compound	symmetry	functional	calculated smallest direct band-gap energy E_g,dir [eV]
VTeO₄Cl	P2₁, #4	DFT-HSE06	3.10
YAg₃Te₃	R3̄, #148	r2SCAN+rVV10	1.38